Computed values

Crystal & Symmetry & System & Method & Result \\
\hline
triclinic Ba₂CN₂BrCl & P1 & - & DD-r²SCANH & theoretical band gap 6.4 eV \\
Mg3WRh4 & I4/mmm & (100) surface, 4.3 Å film & hybrid DFT (HSE06) & theoretical band gap 0.0 eV \\
monoclinic intermetallic Sr₂AgAl(010) surface & P2₁/m & 11.6 Å film & vdW-DF3-opt2 & density of states within about 0.2 eV of the Fermi level 0.741 states/eV per atom \\
K3LaF6 & C2/m & (010) surface, 6.7 Å film & HISS+SOC & theoretical band gap 8.1 eV \\
L12 Pt₃Ag & Pm3̄m & substitutional Pd on the Pt site (Pd_Pt), 1 in 24 & PET-OMat-S (machine-learned potential) & substitution energy -0.1 eV \\
hexagonal intermetallic Au₃Cu₃Ga & P6₃/m & - & DFT (r2SCAN) & lattice constant a 7.252 Å; lattice constant c 4.528 Å; density 13.71 g/cm³; mean distance to the nearest neighbour 2.575 Å; shortest distance between two atoms 2.560 Å \\
BeZnSe2 & Pmn21 & - & HSEsol & theoretical band gap 3.2 eV \\
orthorhombic intermetallic BaLaSr₂Zn & Cmcm & - & DFT (r2SCAN) & mean distance from La to its 13 nearest neighbours 3.932 Å \\